First-principles data

Si_2O≡Si dangling bond near the Si(001)/HfSiO₄ interface, 0.7 Å into the Si from interface 1, the upper (001) face of Si against HfSiO4, total charge 0, reaction: Si-H + HCl → Si-Cl + H2
functional: r2SCAN meta-GGA
remark: one path at one site in one model; the products have a lower arrangement; not checked against measurements
energy of the final state relative to the neutral passivated site alone and HCl in the gas: 0.19 eV